When rhodochrosite (CMnO3) (#167) is calculated with r²SCAN (remark: not the ground state), the net magnetization is 1.0 Bohr magnetons per atom.
When a sheet of ZrTe2 is calculated with GGA-PBE, the density of states N(E) averaged over approximately EF ± 0.2 eV is 0.333 states/eV per atom.
When Zr2MoWN4 (P-6m2) (1 + 1 superlattice) is calculated with GGA-PBEsol (remark: doubtful: it includes the strain energy of another functional's geometry), the E_f is -1.2 eV/atom.
When a sheet of Bi2Se2Te (two monolayers stacked with a 180° twist, selenium above tellurium) is calculated with vdW-DF-cx, the EA is 4.8 eV.